{"formula": "AgCdInPo3", "sg": "C2221", "xc": "r2SCAN+rVV10", "calculated bandgap [eV]": 0.0}
{"formula": "Sc24Ge8CN16", "sg": "No. 187", "case": "NM calculation", "xc": "DFT (r2SCAN)", "mean atomic volume [Å³ per atom]": 14}